Within r2SCAN+rVV10, Cs2CaYbAs2 (P-4m2) is found to have a reflectivity at 450 nm of 29 %, a reflectivity at 550 nm of 24 %, a reflectivity at 633 nm of 20 % and a reflectivity at 650 nm of 20 %.

Within r2SCAN, orthorhombic SnIn2Pt3Y3 (Amm2, #38) is found to have a reflectivity at 450 nm of 49 %, a reflectivity at 550 nm of 49 %, a reflectivity at 633 nm of 50 % and a reflectivity at 650 nm of 50 %.